DFT results

Within DFT-r2SCAN, B2 Co3 Hf1 in P6/mmm, no. 191 is found to have a volumetric mass density of 10.40 g/cm³, an energy above the lowest-energy combination of other phases of 47 meV per atom, a cohesive energy Ec of 5.98 eV per atom and a total density of states (TDOS) at EF of 0.33 per eV per atom. Na4SrLa3Ta2V6O24 in C2 was studied in DFT-r2SCAN, where its volumetric mass density equals 5.95 g/cm³, its energy above the lowest-energy combination of other phases equals 25 meV per atom, its cohesive energy Ec equals 6.21 eV per atom and its total density of states (TDOS) at EF equals 0.19 per eV per atom. Al6 C3 N2 in R-3m, no. 166 was studied in DFT-r2SCAN, where its calculated minimum direct energy gap equals 2.74 eV. B2 Ga1 Sc2 in P4/mbm, no. 127 was studied in DFT-r2SCAN, where its mean atomic volume equals 13.3 A^3/atom.